LaY5As3P3 [Cm] / HSE06 (remark: doubtful: it includes the strain energy of another functional's geometry) / mixing energy relative to LaY5As6 and LaY5P6 in the C2/m structure 4.885 meV per atom
LaY5AsP5 [P1] / BEEF-vdW (remark: doubtful: it includes the strain energy of another functional's geometry) / mixing energy relative to LaY5As6 and LaY5P6 in the C2/m structure 2.784 meV per atom